Computed values

amorphous SiO2 with 4.1 OH per nm², AlCl3 adsorbed on a full inhibitor layer of (dimethylamino)trimethylsilane (bound by SiMe3(NMe2) + H* → SiC3H9* + C2H7N; 2.8 per nm²), less one molecule per cell,, 1.45 nm² cell; rev-vdW-DF2//r2SCAN+rVV10 (remark: not checked against measurements; one patch of a glass that a learned potential made; the slab has a lower form); energy change on adsorption of the intact molecule (negative if bound) -1.29 eV
bare ruthenium(0001), tricarbonyl(1,3-cyclohexadiene)ruthenium adsorbed on a full inhibitor layer of acetylacetone (enol) (bound by Hacac → C5H7O2* + ½ H2; 2.5 per nm²), less one molecule per cell,, 1.57 nm² cell; r2SCAN+rVV10 (remark: not checked against measurements); energy change on adsorption of the intact molecule (negative if bound) -3.20 eV
bare W(110), Mo(CO)6 adsorbed on a full inhibitor layer of pyridine (bound by pyridine → C5H4N* + ½ H2; 4.7 per nm²), 1.48 nm² cell; optB88-vdW//r2SCAN+rVV10 (remark: not checked against measurements); energy change on adsorption of the intact molecule (negative if bound) -0.54 eV
a-Al2O3 with an OH site density of 7.2 sites/nm², hexafluoroacetylacetone (enol) adsorbed, 1.11 nm² cell; ωB97M-V//r2SCAN+rVV10 (remark: not checked against measurements; one patch of a glass that a learned potential made; the slab has a lower form); energy change on adsorption of the intact molecule (negative if bound) -1.29 eV
amorphous Si3N4 with 4.3 NH2 and 4.3 NH per nm², bis(cyclopentadienyl)dihydridomolybdenum adsorbed on a full inhibitor layer of acetylacetone (enol) (bound by Hacac + NH2* → C5H7O2* + NH3; 3.4 per nm²), 1.16 nm² cell; rev-vdW-DF2//r2SCAN+rVV10 (remark: not checked against measurements; one patch of a glass that a learned potential made; the slab has a lower form); energy change on adsorption of the intact molecule (negative if bound) -0.60 eV
bare TiN(100), (2,4-dimethylpentadienyl)(ethylcyclopentadienyl)ruthenium adsorbed on a full inhibitor layer of bis(dimethylamino)dimethylsilane (bound by SiMe2(NMe2)2 → SiC4H12N* + C2H6N*; 1.1 per nm²), 1.78 nm² cell; rev-vdW-DF2//r2SCAN+rVV10 (remark: not checked against measurements; its electronic state is in doubt); energy change on adsorption of the intact molecule (negative if bound) -0.61 eV